Computed values

According to hybrid DFT (HSE06), Li₂CuP (Cmcm) has a calculated least direct gap of 0.91 eV.
At the hybrid DFT (HSE06) level, CsNbS₃ (Cmc2₁) shows a calculated least direct gap of 1.36 eV.